Crystal & Case & Functional & Remark & Result \\
\hline
isolated neutral Mn–Kr diatomic system & lowest-lying state found, measured from the free-atom dissociation limit & scalar-relativistic LDA & not checked against measurements & interaction energy (3.25 Å apart) -0.030 eV; interaction energy (3.5 Å apart) -0.050 eV; interaction energy (3.75 Å apart) -0.054 eV \\
an isolated pair of neutral C and Os atoms & lowest electronic state found, relative to the separate atoms & scalar-relativistic CCSD(T) & not checked against measurements & interaction energy (0.2 Å apart) 7202.4 eV; interaction energy (0.25 Å apart) 4405.8 eV; interaction energy (0.3 Å apart) 2877.4 eV; interaction energy (0.35 Å apart) 1939.2 eV; interaction energy (0.4 Å apart) 1339.7 eV; interaction energy (0.45 Å apart) 950.8 eV \\
isolated neutral He–Kr diatomic system & lowest-lying state found, measured from the free-atom dissociation limit & scalar-relativistic LDA & the same calculation in r2SCAN missed its lab check on noble gases' repulsion below 80 eV & interaction energy (0.7 Å apart) 71.88 eV; interaction energy (0.8 Å apart) 47.72 eV; interaction energy (0.9 Å apart) 33.71 eV; interaction energy (1 Å apart) 24.56 eV; interaction energy (1.1 Å apart) 17.88 eV; interaction energy (1.2 Å apart) 13.05 eV \\
isolated neutral Ca–Co diatomic system & lowest-lying state found, measured from the free-atom dissociation limit & scalar-relativistic LDA & not checked against measurements & interaction energy (1.8 Å apart) -2.178 eV; interaction energy (2 Å apart) -2.612 eV \\
isolated neutral Br–W diatomic system & lowest-lying state found, measured from the free-atom dissociation limit & scalar-relativistic ωB97M-V & not checked against measurements & interaction energy (0.35 Å apart) 8843.1 eV; interaction energy (0.4 Å apart) 6039.8 eV; interaction energy (0.45 Å apart) 4259.6 eV; interaction energy (0.5 Å apart) 3055.6 eV; interaction energy (0.6 Å apart) 1597.8 eV; interaction energy (0.7 Å apart) 891.4 eV \\
an isolated pair of neutral H and I atoms & lowest electronic state found, relative to the separate atoms & scalar-relativistic PBE0 & not checked against measurements & interaction energy (1.2 Å apart) 0.000 eV; interaction energy (1.3 Å apart) -1.770 eV \\
isolated neutral Ni–Pb diatomic system & lowest-lying state found, measured from the free-atom dissociation limit & scalar-relativistic ωB97M-V & not checked against measurements & interaction energy (0.35 Å apart) 8088.9 eV; interaction energy (0.4 Å apart) 5537.5 eV; interaction energy (0.45 Å apart) 3918.8 eV; interaction energy (0.5 Å apart) 2824.7 eV; interaction energy (0.6 Å apart) 1495.7 eV; interaction energy (0.7 Å apart) 833.0 eV \\
K + K system (two neutral atoms in free space) & lowest-lying state found, measured from the free-atom dissociation limit & scalar-relativistic LDA & not checked against measurements & interaction energy (0.5 Å apart) 835.2 eV; interaction energy (0.6 Å apart) 511.2 eV; interaction energy (0.7 Å apart) 333.0 eV; interaction energy (0.8 Å apart) 214.7 eV; interaction energy (0.9 Å apart) 138.3 eV; interaction energy (1 Å apart) 92.89 eV \\
an isolated pair of neutral S and V atoms & lowest electronic state found, relative to the separate atoms & scalar-relativistic MP2 & not checked against measurements; less sure, as one determinant describes the pair poorly & interaction energy (1.1 Å apart) 40.88 eV; interaction energy (1.2 Å apart) 25.43 eV \\
isolated neutral Ne–K diatomic system & lowest-lying state found, measured from the free-atom dissociation limit & scalar-relativistic ωB97M-V & not checked against measurements & interaction energy (0.125 Å apart) 9673.9 eV; interaction energy (0.15 Å apart) 7107.7 eV; interaction energy (0.2 Å apart) 4149.0 eV; interaction energy (0.25 Å apart) 2603.7 eV; interaction energy (0.3 Å apart) 1740.9 eV; interaction energy (0.35 Å apart) 1232.2 eV \\
isolated neutral Sb–W diatomic system & lowest-lying state found, measured from the free-atom dissociation limit & scalar-relativistic ωB97M-V & not checked against measurements; lacks spin-orbit coupling, which matters here & interaction energy (1.8 Å apart) 8.007 eV; interaction energy (2 Å apart) 1.190 eV; interaction energy (2.2 Å apart) -1.525 eV; interaction energy (2.4 Å apart) -2.341 eV \\
an isolated pair of neutral Si and Ni atoms & lowest electronic state found, relative to the separate atoms & scalar-relativistic CCSD(T) & not checked against measurements & interaction energy (0.5 Å apart) 768.4 eV; interaction energy (0.6 Å apart) 443.1 eV; interaction energy (0.7 Å apart) 262.5 eV; interaction energy (0.9 Å apart) 86.77 eV; interaction energy (1 Å apart) 51.23 eV; interaction energy (1.1 Å apart) 30.86 eV \\
an isolated pair of neutral F and Tl atoms & lowest electronic state found, relative to the separate atoms & scalar-relativistic r²SCAN & not checked against measurements & interaction energy (0.6 Å apart) 628.8 eV; interaction energy (0.7 Å apart) 366.1 eV; interaction energy (0.8 Å apart) 221.1 eV \\
an isolated pair of neutral C and Re atoms & lowest electronic state found, relative to the separate atoms & scalar-relativistic r²SCAN & not checked against measurements; lacks spin-orbit coupling, which matters here & interaction energy (1.4 Å apart) -2.826 eV; interaction energy (1.5 Å apart) -4.962 eV \\
isolated neutral Ag–Ta diatomic system & lowest-lying state found, measured from the free-atom dissociation limit & scalar-relativistic CCSD(T) & not checked against measurements; lacks spin-orbit coupling, which matters here & interaction energy (1.8 Å apart) 6.375 eV; interaction energy (2 Å apart) 2.005 eV; interaction energy (2.2 Å apart) -0.123 eV; interaction energy (2.4 Å apart) -0.967 eV \\
isolated neutral Cr–Lu diatomic system & lowest-lying state found, measured from the free-atom dissociation limit & scalar-relativistic MP2 & not checked against measurements & interaction energy (0.8 Å apart) 347.8 eV; interaction energy (0.9 Å apart) 197.0 eV; interaction energy (1 Å apart) 114.0 eV; interaction energy (1.1 Å apart) 66.57 eV; interaction energy (1.8 Å apart) 2.176 eV; interaction energy (2.2 Å apart) 0.578 eV \\
an isolated pair of neutral He and Tc atoms & lowest electronic state found, relative to the separate atoms & scalar-relativistic MP2 & not checked against measurements & interaction energy (1.3 Å apart) 4.698 eV; interaction energy (1.4 Å apart) 3.365 eV; interaction energy (1.5 Å apart) 2.646 eV; interaction energy (1.6 Å apart) 2.083 eV; interaction energy (1.8 Å apart) 1.307 eV; interaction energy (2 Å apart) 0.864 eV \\
isolated neutral As–Sn diatomic system & lowest-lying state found, measured from the free-atom dissociation limit & scalar-relativistic CCSD(T) & not checked against measurements & interaction energy (0.8 Å apart) 493.0 eV; interaction energy (0.9 Å apart) 300.0 eV; interaction energy (1 Å apart) 184.1 eV; interaction energy (1.1 Å apart) 115.2 eV; interaction energy (1.2 Å apart) 73.47 eV; interaction energy (1.3 Å apart) 47.33 eV \\
isolated neutral Rh–I diatomic system & lowest-lying state found, measured from the free-atom dissociation limit & scalar-relativistic PBE0 & not checked against measurements & interaction energy (1.4 Å apart) 44.84 eV; interaction energy (1.5 Å apart) 27.78 eV; interaction energy (1.6 Å apart) 16.73 eV; interaction energy (1.8 Å apart) 4.860 eV; interaction energy (2 Å apart) -0.095 eV; interaction energy (2.2 Å apart) -2.050 eV \\
isolated neutral Mg–Au diatomic system & lowest-lying state found, measured from the free-atom dissociation limit & scalar-relativistic LDA & not checked against measurements & interaction energy (0.6 Å apart) 776.5 eV; interaction energy (0.7 Å apart) 458.0 eV; interaction energy (0.8 Å apart) 282.0 eV; interaction energy (0.9 Å apart) 178.4 eV; interaction energy (1 Å apart) 114.8 eV; interaction energy (1.1 Å apart) 73.50 eV \\
isolated neutral Be–V diatomic system & lowest-lying state found, measured from the free-atom dissociation limit & scalar-relativistic CCSD(T) & not checked against measurements & interaction energy (0.7 Å apart) 87.26 eV; interaction energy (0.8 Å apart) 51.76 eV; interaction energy (0.9 Å apart) 30.94 eV; interaction energy (1 Å apart) 19.09 eV; interaction energy (1.1 Å apart) 12.44 eV; interaction energy (1.3 Å apart) 6.274 eV \\
isolated neutral Se–W diatomic system & lowest-lying state found, measured from the free-atom dissociation limit & scalar-relativistic r²SCAN & not checked against measurements; lacks spin-orbit coupling, which matters here & interaction energy (1.6 Å apart) 9.363 eV; interaction energy (1.8 Å apart) 0.304 eV; interaction energy (2 Å apart) -2.972 eV; interaction energy (2.2 Å apart) -3.992 eV \\
an isolated pair of neutral Ne and Rh atoms & lowest electronic state found, relative to the separate atoms & scalar-relativistic Hartree-Fock & not checked against measurements & interaction energy (1.8 Å apart) 2.682 eV; interaction energy (2 Å apart) 1.279 eV; interaction energy (2.2 Å apart) 0.672 eV; interaction energy (2.4 Å apart) 0.386 eV; interaction energy (2.6 Å apart) 0.236 eV; interaction energy (2.8 Å apart) 0.150 eV \\
isolated neutral Ga–Sb diatomic system & lowest-lying state found, measured from the free-atom dissociation limit & scalar-relativistic ωB97M-V & not checked against measurements & interaction energy (2.2 Å apart) -0.848 eV; interaction energy (2.4 Å apart) -1.415 eV \\
isolated neutral Mn–Hf diatomic system & lowest-lying state found, measured from the free-atom dissociation limit & scalar-relativistic PBE0 & not checked against measurements & interaction energy (0.3 Å apart) 9911.4 eV; interaction energy (0.35 Å apart) 6581.8 eV; interaction energy (0.4 Å apart) 4454.5 eV; interaction energy (0.45 Å apart) 3086.4 eV; interaction energy (0.5 Å apart) 2196.3 eV; interaction energy (0.6 Å apart) 1179.9 eV \\
an isolated pair of neutral Mg and P atoms & lowest electronic state found, relative to the separate atoms & scalar-relativistic Hartree-Fock & not checked against measurements & interaction energy (0.125 Å apart) 9291.5 eV; interaction energy (0.15 Å apart) 6851.4 eV; interaction energy (0.2 Å apart) 4035.6 eV; interaction energy (0.25 Å apart) 2540.0 eV; interaction energy (0.3 Å apart) 1692.2 eV; interaction energy (0.35 Å apart) 1188.6 eV \\
isolated neutral B–Bi diatomic system & lowest-lying state found, measured from the free-atom dissociation limit & scalar-relativistic r²SCAN & not checked against measurements & interaction energy (0.5 Å apart) 709.5 eV; interaction energy (0.6 Å apart) 406.8 eV; interaction energy (0.7 Å apart) 240.4 eV \\
isolated neutral Zr–Ag diatomic system & lowest-lying state found, measured from the free-atom dissociation limit & scalar-relativistic MP2 & not checked against measurements & interaction energy (0.4 Å apart) 5304.8 eV; interaction energy (0.45 Å apart) 3741.0 eV; interaction energy (0.5 Å apart) 2726.6 eV; interaction energy (0.6 Å apart) 1559.8 eV; interaction energy (0.7 Å apart) 931.4 eV; interaction energy (0.8 Å apart) 551.8 eV \\
isolated neutral O–Ca diatomic system & lowest-lying state found, measured from the free-atom dissociation limit & scalar-relativistic ωB97M-V & not checked against measurements & interaction energy (1.4 Å apart) -0.531 eV; interaction energy (1.5 Å apart) -2.405 eV \\
isolated neutral He–Rb diatomic system & lowest-lying state found, measured from the free-atom dissociation limit & scalar-relativistic r²SCAN & not checked against measurements & interaction energy (1.3 Å apart) 9.664 eV; interaction energy (1.4 Å apart) 6.914 eV; interaction energy (1.5 Å apart) 4.919 eV; interaction energy (1.6 Å apart) 3.486 eV; interaction energy (1.8 Å apart) 1.746 eV; interaction energy (2 Å apart) 0.891 eV \\
an isolated pair of neutral Cr and Y atoms & lowest electronic state found, relative to the separate atoms & scalar-relativistic MP2 & not checked against measurements & interaction energy (0.35 Å apart) 4320.7 eV; interaction energy (0.4 Å apart) 2973.7 eV; interaction energy (0.45 Å apart) 2129.7 eV; interaction energy (0.5 Å apart) 1564.1 eV; interaction energy (0.6 Å apart) 885.8 eV; interaction energy (0.7 Å apart) 522.2 eV \\
isolated neutral Ru–Te diatomic system & lowest-lying state found, measured from the free-atom dissociation limit & scalar-relativistic Hartree-Fock & not checked against measurements & interaction energy (0.8 Å apart) 648.3 eV; interaction energy (0.9 Å apart) 411.2 eV; interaction energy (1 Å apart) 268.0 eV; interaction energy (1.1 Å apart) 176.9 eV; interaction energy (1.2 Å apart) 117.5 eV; interaction energy (1.3 Å apart) 77.69 eV \\